1. C18H4F4N4S4 in P-1: rVV10 hole effective mass (harmonic mean over directions) 2.744 m_0
2. Pb2HgSSe2 in Cmc2_1, no. 36: GGA-PBEsol (remark: doubtful: the gap is so narrow that the bands may be inverted) hole effective mass (harmonic mean over directions) 0.282 m_0